Q: What does hybrid DFT (HSE06) give for C34H28N6O2 (P-1)?
A: The computed Eg is 3.9 eV.

Task: estimate the DFT (r2SCAN) result for orthorhombic Mg2CuAg5 (Pbam, orthorhombic).
Answer: electric field gradient (EFG) Vzz at magnesium nuclei 0.07 ×10²¹ V/m², magnesium electric field gradient (EFG) asymmetry parameter 0.81, absolute value of the nuclear quadrupole coupling constant of magnesium 0.353 MHz, highest ν_NQR(Mg) 0.096 MHz, electric field gradient (EFG) Vzz at copper nuclei -1.38 ×10²¹ V/m² and copper electric field gradient (EFG) asymmetry parameter 0.33

Q: What does DFT (r2SCAN) give for tetragonal CaCoGa (P4/nmm, tetragonal)?
A: The electric field gradient (EFG) Vzz at calcium nuclei is -0.02 ×10²¹ V/m², the electric field gradient (EFG) Vzz at cobalt nuclei is 3.73 ×10²¹ V/m², the cobalt electric field gradient (EFG) asymmetry parameter is 0.00, the absolute value of the nuclear quadrupole coupling constant of cobalt is 37.9 MHz, the highest ν_NQR(Co) is 8.12 MHz and the electric field gradient (EFG) Vzz at gallium nuclei is 2.74 ×10²¹ V/m².

Q: What does DFT (r2SCAN) give for hexagonal Sc4BiP3 (P63/mmc, hexagonal)?
A: The ρλ figure of merit along the worst transport axis is 216 ×10⁻¹⁶ Ω m².